DFT results

Zr3AuC2 [P63/mmc] by DFT-r2SCAN → average net Bader charge per Zr atom 1.84 e, average net Bader charge per Au atom -1.29 e, average net Bader charge per C atom -2.11 e